Simulation summary

| Formula | System | Theory | Remark | IR intensity per cell from the dynamic dipole normal to the surface [km/mol] |
|---|---|---|---|---|
| bare Ru(0001) | band of the up-and-down vibration of H bonded to three Ru (mixed with the rock of CH3 bonded to O; one mode per cell) at the reacting site before the step OMe* + H* → MeOH (earlier: MeOH dissociates at a bond to H), 1.0 nm² cell | rev-vdW-DF2 | not checked against measurements | 0.3 |
| bare (0001) facet of β-phase Si3N4 | band of the antisymmetric C-H stretch of CH3 bonded to N (mixed with the symmetric C-H stretch of CH3 bonded to C; the lower in wavenumber of 2 such; 2 modes per cell) at the reacting site after the step Hf(NEtMe)4 → Hf(NEtMe)3* + NEtMe*, supercell cross-section 1.5 nm² | DFT (PBEsol) | not checked against measurements; the product may have lower forms | 0.2 |